Computed values

When the Ru-Ni-Cu-Al compound RuNi₂Cu₂Al₅ (space group P4/mmm) is calculated with PBEsol, the DOS near EF (about ±0.2 eV) is 0.318 states/eV per atom.
We ran r2SCAN on the (0001) surface plane of Mn-Fe compound MnFe₃ (space group P6₃/mmc) (5.8 Å film) and found that its DOS near EF (about ±0.2 eV) is 0.746 states/eV per atom, its spin polarization near the Fermi level is -69.47 % and its largest on-site spin moment is 3.976 Bohr magnetons.
When a slab cut parallel to the (110) plane of Ca-Pd-In compound Ca₂Pd₂In₃ (about 8 Å thick (on the ordered crystal's own axes), with Ba for the outermost Ca) is calculated with LDA (remark: doubtful), the DOS near EF (about ±0.2 eV) is 0.549 states/eV per atom.
We ran PBEsol on the Rh-Cu compound RhCu₅ (space group Cmmm) and found that its DOS near EF (about ±0.2 eV) is 0.506 states/eV per atom, its modulus of rigidity (Hill average) is 56.76 GPa, its Hill Young's modulus EH is 154.5 GPa, its Poisson's ratio (Voigt–Reuss–Hill average) is 0.361, its longitudinal sound velocity vl (polycrystalline) is 5.136 km s⁻¹ and its polycrystalline shear wave velocity is 2.395 km s⁻¹.
When tantalum monoxide(110) (space group Pm3̄m) (9.9 Å film) is calculated with PBEsol, the DOS near EF (about ±0.2 eV) is 0.567 states/eV per atom.
We ran HSE06 on a (010) film of LaYIrGa (about 10 Å thick (on the ordered crystal's own axes)) and found that its DOS near EF (about ±0.2 eV) is 0.569 states/eV per atom.
When the (110) surface of Ti3WRu2 (space group P4/mmm) (8.7 Å film) is calculated with LDA (VWN), the DOS near EF (about ±0.2 eV) is 1.047 states/eV per atom.
When a slab cut parallel to the (100) plane of strontium copper zinc germanide SrCuZnGe₂ (about 9 Å thick (on the ordered crystal's own axes), with Ag for the outermost Zn) is calculated with PBEsol, the DOS near EF (about ±0.2 eV) is 0.561 states/eV per atom.
We ran HSE06 on the (100) surface of YRh2Zn2 (space group P4/mbm) (10.8 Å film) and found that its DOS near EF (about ±0.2 eV) is 0.355 states/eV per atom.
When the (101̄0) surface plane of titanium lead oxide Ti₆Pb₂O (space group P3̄m1) (15.4 Å film) is calculated with LDA, the DOS near EF (about ±0.2 eV) is 1.150 states/eV per atom.
When the (101̄0) surface plane of Sc-Rh-Al-Sn compound Sc₃RhAl₃Sn₂ (space group P6̄2m) (6.0 Å film) is calculated with PBEsol, the DOS near EF (about ±0.2 eV) is 0.684 states/eV per atom.
We ran LDA on the (100) surface of SrPd2GaSi (space group P4/nmm) (6.4 Å film) and found that its DOS near EF (about ±0.2 eV) is 0.553 states/eV per atom.